First-principles data

Crystal & Symmetry & Case & Theory & Remark & Result \\
\hline
KFeAs & #129 & - & MACE-MPA-0 (machine-learned potential) & - & ΔEf -0.2 eV atom⁻¹ \\
TaW6Al & #123 & point defect V_W⁰ (site 1 of 3), 32-atom cell & r²SCAN & - & average outward displacement of the defect's nearest neighbors -0.067 Å; maximum atomic displacement in the host lattice 0.204 Å \\
MgTi2Sn & #123 & - & HSE06 & - & D(E) averaged from about 0.4 eV below to about 0.4 eV above EF 0.645 states/eV per atom; polycrystalline shear modulus in the Voigt-Reuss-Hill approximation 63.57 GPa; aggregate Young's modulus Y (VRH) 157.0 GPa; elastic stiffness constant C11 154.8 GPa; elastic stiffness constant C12 71.55 GPa; elastic stiffness constant C13 71.29 GPa \\
SrMg4Pd2 & #136 & point defect Au_Pd, 1 in 8 & r²SCAN & - & D(E) averaged from about 0.4 eV below to about 0.4 eV above EF 0.399 states/eV per atom \\
Ba5P4 & #64 & point defect Si_P (next to 1 P), 1 in 16 & r²SCAN & - & lattice constant a 16.74 Å; b-axis lattice constant 8.395 Å; unit-cell edge length c 8.483 Å; mean dopant–nearest-neighbour distance 2.287 Å; relative variation of the volume per atom 0.689 % \\
BaSr2Ca3 & #123 & point defect V_Ba⁰, 24-atom cell & HSE06 & - & D(E) averaged from about 0.4 eV below to about 0.4 eV above EF 1.179 states/eV per atom \\
ZrTiVN3 & #156 & point defect C_N (next to 3 Ti and 3 V), 1 in 12 & OFR2 & - & D(E) averaged from about 0.4 eV below to about 0.4 eV above EF 0.468 states/eV per atom \\
W2RuCuAl4 & #25 & point defect V_Al⁰ (next to 6 Al, 2 Ru and 4 W), 32-atom cell, from the pure elements & LDA & doubtful: it includes the strain energy of another functional's geometry & formation energy 2.8 eV \\
Y4CNSe2 & #10 & point defect V_Se⁰ (site 2 of 2), 32-atom cell & r²SCAN & - & average outward displacement of the defect's nearest neighbors -0.018 Å; maximum atomic displacement in the host lattice 0.041 Å \\
AgGa2Al3 & #12 & (010) surface plane, 4.3 Å film & HSE06 & doubtful & D(E) averaged from about 0.2 eV below to about 0.2 eV above EF 0.317 states/eV per atom \\
GaAl4P4Sb & #8 & - & r²SCAN & - & lattice constant a 6.859 Å; b-axis lattice constant 3.960 Å; unit-cell edge length c 16.41 Å \\
NiSn2 & #62 & - & r²SCAN & - & atomic volume 20 Å^3/atom \\